Relaxed structures from a DFT study of the etch step (*N)3Si(NH2) + HF(g) → (*N)3SiF + NH3(g) (HF replacing NH2, with a neighbouring group of the surface as the proton's relay) on amorphous Si3N4 with 4.3 NH2 and 4.3 NH per nm²

They can include metastable forms, forms that only their symmetry keeps from distorting, and reference structures, such as a clean host or a free molecule. Many lattices were held, and may come from another functional. Learned potentials proposed many of the starting structures, and made any amorphous part.

A slab (28 H, 46 N and 31 Si atoms), relaxed in r2SCAN+rVV10 with the first 39 atoms held:
105
Lattice="10.7284 0 0 0.5929 10.8538 0 0 0 25" pbc="T T F"
H 2.188 4.547 6
H 5.754 2.33 6.18
H 10.494 4.261 6.169
H 3.997 7.335 6.398
H 6.981 8.052 6.418
H 3.483 2.948 6.589
H 6.258 10.457 6.727
H 5.228 4.859 6.786
Si 1.007 4.577 6.898
H 1.956 8.568 7.009
H 10.335 1.802 7.179
N 3.734 6.919 7.282
Si 5.192 1.868 7.478
N 3.711 2.662 7.536
N 8.811 6.255 7.483
H 2.967 10.382 7.474
N 5.474 0.144 7.553
H 8.732 0.884 7.606
H 11.187 8.916 7.608
N 0.959 6.191 7.706
Si 7.428 7.49 7.714
N 8.138 0.096 7.828
Si 4.791 5.75 7.882
Si 2.231 7.385 7.867
N 10.335 8.554 8.019
N 1.193 3.546 8.275
Si 10.277 6.88 8.401
N 3.258 10.443 8.433
Si 10.619 2.415 8.501
N 6.178 6.616 8.522
Si 6.697 0.455 8.707
N 6.376 2.136 8.839
Si 2.889 3.427 8.774
Si 9.291 9.658 8.783
Si 8.696 4.95 8.914
N 7.897 8.588 8.904
N 9.094 3.269 8.985
N 3.942 4.813 9.137
N 2.371 7.853 9.543
Si 2.262 0.795 9.617
N 0.541 1.136 9.558
Si 3.484 9.262 9.63
Si 7.498 3.028 9.839
N 9.795 5.969 9.783
N 7.276 4.741 9.897
N 3.08 2.26 9.997
N 4.979 8.626 9.996
Si 6.637 8.919 10.038
Si 6.423 6.199 10.214
N 7.103 10.531 10.344
N 9.649 10.521 10.315
Si 3.924 5.09 10.826
N 3.425 10.56 10.811
Si 10.532 0.267 10.899
Si 1.965 7.062 11.102
N 7.032 7.59 11.098
N 5.012 6.282 11.249
N 2.299 5.336 11.283
Si 10.028 5.746 11.438
N 7.795 2.455 11.458
Si 8.428 10.337 11.508
Si 3.655 2.448 11.623
N 4.641 3.788 11.599
Si 4.701 7.944 11.612
N 0.965 9.675 11.607
N 10.507 4.113 11.789
N 11.107 7.047 11.753
N 3.035 7.986 12.144
N 4.739 1.269 12.251
N 10.502 1.356 12.265
Si 9.446 2.756 12.275
Si 4.373 10.705 12.269
Si 1.427 4.235 12.364
Si 10.638 8.57 12.418
N 8.961 8.858 12.369
Si 6.457 1.77 12.546
H 5.118 4.001 12.473
N 8.737 6.033 12.524
Si 7.916 7.513 12.541
N 2.22 2.703 12.575
N 5.259 9.276 12.586
Si 2.14 9.357 12.838
N 7.39 0.383 12.897
H 8.499 5.297 13.179
Si 1.282 1.391 13.267
N 2.938 10.816 13.325
H 5.772 9.123 13.449
H 7.901 10.68 13.736
N 6.229 2.896 13.82
N 9.084 3.187 13.925
N 0.859 8.792 13.87
N 1.297 4.844 13.995
H 0.922 5.786 14.05
N 7.024 7.637 14.029
H 7.067 3.318 14.209
H 6.364 6.89 14.224
H 9.849 3.744 14.299
H 8.98 2.379 14.533
H 5.517 2.692 14.506
H 2.167 4.82 14.517
H 0.965 8.124 14.62
H 7.615 7.757 14.843
N 0.862 1.68 14.905
H 0.816 2.643 15.208
H 1.39 1.126 15.565

A slab (1 F, 29 H, 46 N and 31 Si atoms), relaxed in r2SCAN+rVV10 with the first 39 atoms held:
107
Lattice="10.7284 0 0 0.5929 10.8538 0 0 0 25" pbc="T T F"
H 2.188 4.547 6
H 5.754 2.33 6.18
H 10.494 4.261 6.169
H 3.997 7.335 6.398
H 6.981 8.052 6.418
H 3.483 2.948 6.589
H 6.258 10.457 6.727
H 5.228 4.859 6.786
Si 1.007 4.577 6.898
H 1.956 8.568 7.009
H 10.335 1.802 7.179
N 3.734 6.919 7.282
Si 5.192 1.868 7.478
N 3.711 2.662 7.536
N 8.811 6.255 7.483
H 2.967 10.382 7.474
N 5.474 0.144 7.553
H 8.732 0.884 7.606
H 11.187 8.916 7.608
N 0.959 6.191 7.706
Si 7.428 7.49 7.714
N 8.138 0.096 7.828
Si 4.791 5.75 7.882
Si 2.231 7.385 7.867
N 10.335 8.554 8.019
N 1.193 3.546 8.275
Si 10.277 6.88 8.401
N 3.258 10.443 8.433
Si 10.619 2.415 8.501
N 6.178 6.616 8.522
Si 6.697 0.455 8.707
N 6.376 2.136 8.839
Si 2.889 3.427 8.774
Si 9.291 9.658 8.783
Si 8.696 4.95 8.914
N 7.897 8.588 8.904
N 9.094 3.269 8.985
N 3.942 4.813 9.137
N 2.371 7.853 9.543
Si 2.264 0.797 9.611
N 0.544 1.136 9.551
Si 3.48 9.26 9.634
Si 7.493 3.037 9.834
N 9.806 5.952 9.788
N 7.27 4.743 9.883
N 3.076 2.262 9.997
N 4.978 8.645 10.019
Si 6.639 8.919 10.036
Si 6.424 6.206 10.219
N 7.1 10.535 10.338
N 9.643 10.541 10.308
Si 3.919 5.095 10.822
N 3.414 10.563 10.808
Si 10.538 0.256 10.883
Si 1.959 7.066 11.113
N 7.022 7.602 11.095
N 5.006 6.284 11.235
N 2.296 5.337 11.294
N 7.797 2.487 11.47
Si 9.999 5.759 11.461
Si 8.421 10.349 11.501
Si 3.66 2.455 11.615
N 4.651 3.791 11.588
Si 4.719 7.939 11.628
N 0.961 9.668 11.593
N 11.096 7.055 11.754
N 10.487 4.121 11.88
N 4.734 1.264 12.231
Si 9.447 2.734 12.233
N 3.039 7.988 12.151
N 10.519 1.35 12.25
Si 4.374 10.701 12.255
Si 1.432 4.263 12.41
Si 10.617 8.578 12.414
N 8.941 8.883 12.353
H 5.098 4.03 12.47
N 8.687 6.038 12.496
Si 6.435 1.792 12.556
N 2.238 2.722 12.583
Si 7.891 7.528 12.56
N 5.277 9.281 12.609
Si 2.132 9.356 12.83
N 7.392 0.413 12.89
Si 1.31 1.403 13.23
H 8.532 5.472 13.341
N 2.939 10.818 13.314
H 5.468 9.062 13.581
H 7.822 10.673 13.692
N 6.184 2.836 13.873
N 0.842 8.82 13.867
N 9.079 2.854 14
N 1.334 4.876 14.024
N 7.024 7.522 14.048
H 6.735 3.636 14.204
H 0.617 5.572 14.19
H 8.446 2.094 14.256
H 5.327 2.721 14.393
H 8.623 3.774 14.385
H 2.2 5.197 14.443
H 9.981 2.638 14.493
H 7.119 6.623 14.531
H 0.941 8.135 14.603
H 7.243 8.262 14.701
N 0.825 1.835 14.837
F 7.84 4.868 14.793
H 1.363 2.591 15.244
H 0.743 1.064 15.488

A slab (28 H, 46 N and 31 Si atoms), relaxed in r2SCAN+rVV10 with the first 39 atoms held:
105
Lattice="10.7284 0 0 0.5929 10.8538 0 0 0 25" pbc="T T F"
H 2.188 4.547 6
H 5.754 2.33 6.18
H 10.494 4.261 6.169
H 3.997 7.335 6.398
H 6.981 8.052 6.418
H 3.483 2.948 6.589
H 6.258 10.457 6.727
H 5.228 4.859 6.786
Si 1.007 4.577 6.898
H 1.956 8.568 7.009
H 10.335 1.802 7.179
N 3.734 6.919 7.282
Si 5.192 1.868 7.478
N 3.711 2.662 7.536
N 8.811 6.255 7.483
H 2.967 10.382 7.474
N 5.474 0.144 7.553
H 8.732 0.884 7.606
H 11.187 8.916 7.608
N 0.959 6.191 7.706
Si 7.428 7.49 7.714
N 8.138 0.096 7.828
Si 4.791 5.75 7.882
Si 2.231 7.385 7.867
N 10.335 8.554 8.019
N 1.193 3.546 8.275
Si 10.277 6.88 8.401
N 3.258 10.443 8.433
Si 10.619 2.415 8.501
N 6.178 6.616 8.522
Si 6.697 0.455 8.707
N 6.376 2.136 8.839
Si 2.889 3.427 8.774
Si 9.291 9.658 8.783
Si 8.696 4.95 8.914
N 7.897 8.588 8.904
N 9.094 3.269 8.985
N 3.942 4.813 9.137
N 2.371 7.853 9.543
Si 2.262 0.795 9.617
N 0.541 1.136 9.558
Si 3.484 9.262 9.63
Si 7.498 3.028 9.839
N 9.796 5.969 9.783
N 7.276 4.741 9.897
N 3.08 2.26 9.997
N 4.979 8.626 9.997
Si 6.637 8.919 10.038
Si 6.423 6.2 10.214
N 7.103 10.531 10.344
N 9.649 10.521 10.315
Si 3.924 5.09 10.826
N 3.425 10.56 10.811
Si 10.532 0.267 10.899
Si 1.964 7.061 11.102
N 7.032 7.59 11.098
N 5.012 6.282 11.249
N 2.299 5.336 11.283
Si 10.028 5.746 11.438
N 7.794 2.455 11.458
Si 8.428 10.337 11.508
Si 3.655 2.448 11.623
N 4.641 3.788 11.599
Si 4.701 7.944 11.612
N 0.965 9.675 11.607
N 10.508 4.113 11.788
N 11.107 7.047 11.753
N 3.034 7.985 12.143
N 4.739 1.269 12.251
N 10.502 1.356 12.265
Si 9.446 2.756 12.274
Si 4.373 10.705 12.269
Si 1.426 4.235 12.364
Si 10.638 8.57 12.418
N 8.961 8.858 12.369
Si 6.457 1.77 12.546
H 5.118 4.001 12.473
N 8.738 6.033 12.525
Si 7.916 7.513 12.541
N 2.22 2.703 12.575
N 5.259 9.276 12.587
Si 2.14 9.357 12.838
N 7.39 0.383 12.897
H 8.496 5.296 13.176
Si 1.282 1.391 13.266
N 2.938 10.816 13.325
H 5.774 9.123 13.448
H 7.901 10.68 13.736
N 6.23 2.896 13.819
N 9.084 3.186 13.924
N 0.859 8.792 13.87
N 1.296 4.844 13.995
H 0.922 5.786 14.05
N 7.024 7.635 14.029
H 7.068 3.318 14.208
H 6.359 6.892 14.218
H 9.849 3.745 14.298
H 8.979 2.379 14.532
H 5.517 2.694 14.506
H 2.165 4.818 14.518
H 0.965 8.123 14.62
H 7.617 7.743 14.844
N 0.862 1.68 14.905
H 0.816 2.644 15.208
H 1.389 1.126 15.565
